Computed values

1. orthorhombic AgAu3Na4Se2Te2 (space group Fmm2, no. 42): GGA-PBE (remark: doubtful: it includes the strain energy of another functional's geometry) ΔH_mix relative to Na2Ag2TeSe (P4mm) and Na2Au2TeSe (P4mm) -7.625 meV/atom